Calculated properties

We ran LDA on a parallel bilayer of GaSe-type InTe midway between AbbA BccB and AbbA CaaC stacking (sites lettered from the bottom, anions in capitals) (remark: not checked against measurements) and found that its energy relative to AbbA BccB stacking is 28.77 meV per unit cell and its interlayer spacing between the facing atomic planes is 3.279 Å.
When a bilayer of GaSe-type In2SeTe (Te-In-In-Se from the bottom) on GaSe-type In2SeTe (Se-In-In-Te from the bottom) midway between AbbA BccB and AbbA CaaC stacking (sites lettered from the bottom, anions in capitals) is calculated with LDA (remark: not checked against measurements), the energy relative to AbbA BccB stacking is 25.04 meV per unit cell and the interlayer spacing between the facing atomic planes is 3.313 Å.
When a bilayer of GaSe-type Ga2SSe (S-Ga-Ga-Se from the bottom) in AbbA AbbA stacking (sites lettered from the bottom, anions in capitals) is calculated with LDA (remark: not checked against measurements), the energy relative to AbbA BccB stacking is 56.12 meV per unit cell, the interlayer spacing between the facing atomic planes is 3.773 Å and the electrostatic potential step (vacuum above minus below) is 447.5 mV.
We ran HSE06-D3(BJ) on r2SCAN+rVV10 geometries on a parallel bilayer of GaSe in AbbA AbbA stacking (at -4% biaxial strain, sites lettered from the bottom, anions in capitals) (remark: not checked against measurements; sensitive to the layer spacing, which this method didn't relax) and found that its energy relative to AbbA BccB stacking is 92.82 meV per unit cell.